DFT results

polar orthorhombic HfO₂ (Pca2₁), fluorine–titanium defect pair (F_O–Ti_Hf), charge 0, spin 1/2, on the O site with 3 Hf at a mean 2.10 Å, about C1 symmetry, nucleus: Hf with 7 O at 2.04 to 2.24 Å, 3.9 Å from the atom with the most spin by DD-PBE0 on HSE06 geometries (remark: hardly checked against measurements for such a metal; the electron may be partly the host's own; the isotropic part lacks core polarization) -> isotropic ¹⁷⁷Hf hyperfine coupling a 3.67 MHz, axial ¹⁷⁷Hf hyperfine coupling b (A∥ = a + 2b) 0.29 MHz